DFT results

LaIrGa5 in P4/mmm by GAM → mean atomic volume 20 Å³ per atom
InSc₂Sb in R3̄m by OFR2 → mean atomic volume 25 Å³ per atom